compound & space group & case & method & result \\
\hline
hexagonal ZrO & P-62m & Ag substituting for Zr (6-fold site), 1 in 18 & HSE06 hybrid DFT & mean density of states in a window of roughly ±0.4 eV centred on E_F 0.195 states/eV per atom \\
BaPdAgZn & R3m & - & r2SCAN+D3(BJ)-ATM & atomic volume 24.4 Å^3/atom \\
SnZnSeTe & P63mc, hexagonal & nanosheet, 2 monolayers & HSE06 hybrid DFT & calculated energy band gap 0.93 eV \\
ScOCl & Pmmn & sheet, 3 layers & SG4 & m_e* 1.19 mₑ \\
TaNb2O6 (101) surface & P42/mnm, tetragonal & 8.6 Å thick & r2SCAN meta-GGA & mean NN distance 1.940 Å; film thickness (nucleus to nucleus) 7.949 Å; shortest interatomic distance d_min 1.867 Å \\
K3ScTa2O9 & P-3m1, trigonal & neutral Ta-site vacancy (VTa), cell size N_atoms = 30 & optB88-vdW & mean density of states in a window of roughly ±0.4 eV centred on E_F 0.545 states/eV per atom \\
scandium monotelluride & P63/mmc, hexagonal & - & HSE06 hybrid DFT & mean density of states in a window of roughly ±0.4 eV centred on E_F 0.481 states/eV per atom \\
CoNi3Cu2 (0001) surface & P-3m1, trigonal & 12.2 Å thick & DFT (PBEsol) & γ_surf 2.43 J m-2 \\